{"compound": "yttrium scandium oxide Y7ScO12", "space_group": "#15", "method": "r²SCAN", "Y root mean square displacement (1D RMSD) at 0 K [angstrom]": 0.034, "Sc root mean square displacement (1D RMSD) at 0 K [angstrom]": 0.041, "O root mean square displacement (1D RMSD) at 0 K [angstrom]": 0.054}